Simulation summary

We ran EV93 on cadmium substituting for aluminum (Cd_Al) (site 1 of 2) in Al2HgS4 in I-4 (1 in 10) and found that its computed max. energy gap near E_F is 2.390 eV and its computed energy gap between occupied and unoccupied states is 0.000 eV.

Measurements on undoped NiMoO4 (C2/m) find a band gap of 2.2 eV. When Mn substituting for Ni (site 1 of 2) in alpha-NiMoO4 in C2/m (1 in 4) is calculated with hybrid DFT (HSE06), the computed max. energy gap near E_F is 2.351 eV, the computed energy gap between occupied and unoccupied states is 2.351 eV, the total spin moment per cell is 11 μ_B and the highest spin moment of any atom is 4.001 μ_B.

When YTa3N6 in P21/m is calculated with hybrid DFT (HSE06), the computed max. energy gap near E_F is 1.341 eV and the computed energy gap between occupied and unoccupied states is 1.341 eV.

When arsenic substituting for antimony (As_Sb) in Sr2SbSnP in P-1 (1 in 6) is calculated with DFT (PBEsol), the computed max. energy gap near E_F is 0.410 eV and the computed energy gap between occupied and unoccupied states is 0.410 eV.